| Compound | Case | Functional | Remark | Energy of the molecule beside the bond before it reacts (relative to the free gas and the empty glass) [eV] |
|---|---|---|---|---|
| amorphous Si28B6P4O75 (BPSG, 3 B : 2 P : 14 Si) | reaction P=O + H2O → P(OH)-OH of one molecule with one P=O bond, at one 1.45 Å bond picked as typical, with the attacked P bonded to O at 1.45, O at 1.57, O at 1.57 and O at 1.58 Å, and the double bond's O to P at 1.45 Å, the 2nd of 2 such | r²SCAN+rVV10 | not checked against measurements; the glass is a bond-switching model | -0.81 |
| amorphous Si4O5N2 | reaction Si-N + HF → Si-F + H-N of one molecule with one Si-N bond, at one 1.62 Å bond picked for a low transition state, with the attacked Si bonded to 4 N, and the leaving N to 2 Si at an angle of 142° to the bond | PBE0-D3(BJ) on r²SCAN+rVV10 geometries | not checked against measurements; a learned potential made the glass | -0.48 |
| hydrogenated amorphous silicon carbonitride (a-SiCN:H, 39 at.% H, Si36N22C28H54 cell) | reaction Si-C + H2O → Si-OH + H-C of one molecule with one Si-C bond, single site chosen for a low-energy transition state: bond length 1.92 Å, Si under attack with 2 N and 2 C neighbors, departing C with 1 H and 3 Si neighbors and angles to the bond of 93°, 102° and 146° | r²SCAN on r²SCAN+rVV10 geometries | not checked against measurements; the glass is a bond-switching model | -0.27 |
| porous OSG (SiCOH) with CH3/Si = 2/3 (Si27C18O45H54 cell) | reaction Si-CH3 + HF → Si-F + CH4 of one molecule with one Si-CH3 bond, for one representative 1.84 Å Si–C bond, attacked Si coordinated by 3 O and 1 C, leaving C by 3 H and 1 Si, at 110°, 111° and 112° to the breaking bond | PBE0-D3(BJ) on r²SCAN+rVV10 geometries | not checked against measurements; the glass is a bond-switching model | -0.46 |
| amorphous phase of Si2N2O | reaction Si-O + NH3 → Si-NH2 + H-O of one molecule with one Si-O bond, at one Si–O–Si linkage of 122°, 1.63 Å breaking bond selected for a low-energy saddle point, target Si bonded to 3 O and 1 N, leaving O to 2 Si | rev-vdW-DF2 on r²SCAN+rVV10 geometries | not checked against measurements; a learned potential made the glass | -0.97 |
| amorphous SiOₓ with x = 1.5 (modelled as Si44O66) | reaction Si-O + HF → Si-F + H-O of one molecule with one Si-O bond, at one 1.63 Å bond picked as typical, with the attacked Si bonded to 3 O and 1 Si, and the leaving O to 2 Si at an angle of 137° to the bond | rev-vdW-DF2 on r²SCAN+rVV10 geometries | not checked against measurements; the glass is a bond-switching model | -0.48 |
| SiN:H (amorphous, H content 20 at.%, model Si44N62H26) | reaction Si-H + HBr → Si-Br + H2 of one molecule with one Si-H bond, scissile bond 1.48 Å, one site picked for a low-lying TS, Si reaction center bound to H (1.48 Å), N (1.72 Å), N (1.73 Å) and N (1.75 Å), departing H bound to 1 Si | rev-vdW-DF2 on r²SCAN+rVV10 geometries | not checked against measurements; the glass is a bond-switching model | -0.74 |
| organosilicate glass (SiCOH) with CH2 as a quarter of its bridges (modelled as Si32C16O48H32) | reaction Si-O + NH3 → Si-NH2 + H-O of one molecule with one Si-O bond, at one 1.62 Å bond picked as typical, with the attacked Si bonded to 4 O, and the leaving O to 2 Si at an angle of 136° to the bond | PBE0-D3(BJ) on r²SCAN+rVV10 geometries | not checked against measurements; the glass is a bond-switching model | -0.15 |
| fluorinated silicate glass (SiOF) containing 7 at.% F (Si36F8O68 cell) | reaction Si-O + HCl → Si-Cl + H-O of one molecule with one Si-O bond, at one 1.59 Å bond picked as typical, with the attacked Si bonded to 1 F and 3 O, and the leaving O to 2 Si at an angle of 153° to the bond | PBE0-D3(BJ) on r²SCAN+rVV10 geometries | not checked against measurements; the glass is a bond-switching model | -0.25 |
| hydrogenated a-SiC containing 42 atom % H (Si40C44H60 supercell) | reaction Si-CH3 + NH3 → Si-NH2 + CH4 of one molecule with one Si-CH3 bond, at a representative 1.89 Å Si–C bond, with the attacked Si coordinated by 4 C, and the leaving C by 3 H and 1 Si at 111°, 111° and 112° to that bond | PBE0-D3(BJ) on r²SCAN+rVV10 geometries | not checked against measurements; the glass is a bond-switching model | 0.39 |
| amorphous Al2O3 | reaction Al-O + H2S → Al-SH + H-O of one molecule with one Al-O bond, at one 1.77 Å bond picked for a low transition state, with the attacked Al bonded to 4 O, and the leaving O to 3 Al at angles of 91° and 138° to the bond | r²SCAN+rVV10 | not checked against measurements; a learned potential made the glass; the search is unsure in glasses with a metal | 0.47 |
| amorphous SiBCN with 8 at.% H (Si28B24N54C8H10 model) | reaction B-N + H2 → B-H + H-N of one molecule with one B-N bond, at one 1.4 Å bond picked as typical, with the attacked B bonded to 2 N and 1 C, and the leaving N to 1 H, 1 B and 1 Si at angles of 120° and 123° to the bond | r²SCAN on r²SCAN+rVV10 geometries | not checked against measurements; the glass is a bond-switching model; this glass's gap and easiest reactions may be those of defects | -0.03 |
| reduced-density amorphous SiO2 | reaction Si-O + H2O → Si-OH + H-O of one molecule with one Si-O bond, at one 1.63 Å bond selected for low transition-state and product energies, attacked Si coordinated by 4 O, leaving O by 2 Si, Si–O–Si angle 160° | PBE0-D3(BJ) on r²SCAN+rVV10 geometries | not checked against measurements; the glass is a bond-switching model | -0.48 |
| phosphosilicate glass with one P to eight Si (modelled as Si32P4O74) | reaction Si-O + NH3 → Si-NH2 + H-O of one molecule with one Si-O bond, at one 1.65 Å bond picked for a low transition state, with the attacked Si bonded to 4 O, and the leaving O to 1 P and 1 Si at an angle of 153° to the bond | r²SCAN on r²SCAN+rVV10 geometries | not checked against measurements; the glass is a bond-switching model | -0.35 |
| a-SiO2 (1 OH per 6 Si, Si36O75H6 supercell) | reaction Si-OH + HCl → Si-Cl + H2O of one molecule with one Si-OH bond, single site chosen for a low-energy product: bond length 1.62 Å, Si under attack bound to 4 O, departing O bound to 1 H and 1 Si with a bond angle of 124° | r²SCAN on r²SCAN+rVV10 geometries | not checked against measurements; the glass is a bond-switching model | -0.01 |
| amorphous silicon nitride with excess silicon and 13 at.% incorporated H (SiN:H, simulated as Si52N56H16) | reaction Si-N + H2O → Si-OH + H-N of one molecule with one Si-N bond, one representative bond, length 1.75 Å, reacting Si center with 1 H and 3 N neighbors, departing N with 3 Si at 108° and 125° relative to the bond | PBE0-D3(BJ) on r²SCAN+rVV10 geometries | not checked against measurements; the glass is a bond-switching model; other bonds change too | -0.56 |
| H-free amorphous silicon oxycarbide with 9 at.% C (Si42C10O64 model) | reaction Si-C + HF → Si-F + H-C of one molecule with one Si-C bond, one typical bond, r(Si–C) = 1.89 Å, CN(attacked Si) = 3 O + 1 C, CN(leaving C) = 4 Si, θ at C = 107°, 114°, 117° relative to the bond | PBE0-D3(BJ) on r²SCAN+rVV10 geometries | not checked against measurements; the glass is a bond-switching model | -0.25 |
| amorphous SiOCN with 11 at.% H (Si40O40N18C10H14 model) | reaction Si-O + HF → Si-F + H-O of one molecule with one Si-O bond, at one 1.65 Å bond picked for a low transition state, with the attacked Si bonded to 1 O, 2 N and 1 C, and the leaving O to 2 Si at an angle of 121° to the bond | r²SCAN+rVV10 | not checked against measurements; the glass is a bond-switching model | -0.62 |
| amorphous Hf2Si2O5N2 | reaction Si-O + H2O → Si-OH + H-O of one molecule with one Si-O bond, at one 1.7 Å bond picked as typical, with the attacked Si bonded to 3 O and 1 N, and the leaving O to 2 Si and 1 Hf at angles of 121° and 127° to the bond | PBE0-D3(BJ) on r²SCAN+rVV10 geometries | not checked against measurements; a learned potential made the glass; other bonds change too; the search is unsure in glasses with a metal | 0.12 |
| a-SiO_x with x = 1.75 (simulation cell: Si40O70) | reaction Si-O + NH3 → Si-NH2 + H-O of one molecule with one Si-O bond, for cleavage of one 1.63 Å bond selected for a low transition-state energy, where the attacked Si has 4 O neighbors and the departing O has 2 Si neighbors, with an Si–O–Si angle of 137° | r²SCAN+rVV10 | not checked against measurements; the glass is a bond-switching model | -0.62 |
| amorphous LaAlO3 | reaction La-O + H2O → La-OH + H-O of one molecule with one La-O bond, at one 2.5 Å bond picked for a low transition state, with the attacked La bonded to 6 O, and the leaving O to 1 Al and 3 La at angles of 91°, 111° and 141° to the bond | r²SCAN on r²SCAN+rVV10 geometries | not checked against measurements; a learned potential made the glass; other bonds change too; the search is unsure in glasses with a metal | -0.68 |
| amorphous phase of CaMgSi2O6 | reaction Ca-O + H2O → Ca-OH + H-O of one molecule with one Ca-O bond, at one 2.45 Å bond picked for a low transition state and for a low product, with the attacked Ca bonded to 5 O, and the leaving O to 1 Si, 1 Mg and 1 Ca at angles of 98° and 137° to the bond | PBE0-D3(BJ) on r²SCAN+rVV10 geometries | not checked against measurements; a learned potential made the glass; other bonds change too; the search is unsure in glasses with a metal | -0.78 |
| methylated silica glass (SiCOH) with equal numbers of methyl groups and Si atoms (simulation cell Si22C22O33H66) | reaction Si-O + HF → Si-F + H-O of one molecule with one Si-O bond, at a typical Si–O–Si linkage of 133°, breaking bond 1.63 Å, target Si bonded to 3 O and 1 C, leaving O to 2 Si | r²SCAN on r²SCAN+rVV10 geometries | not checked against measurements; the glass is a bond-switching model | -0.16 |
| amorphous phase of La2Si2O7 | reaction La-O + H2O → La-OH + H-O of one molecule with one La-O bond, one typical site with d(La–O) = 2.51 Å, CN(attacked La) = 7 O, CN(leaving O) = 1 Si + 2 La, angles at O = 97° and 136° to this bond | r²SCAN+rVV10 | not checked against measurements; a learned potential made the glass; other bonds change too; the search is unsure in glasses with a metal | -0.31 |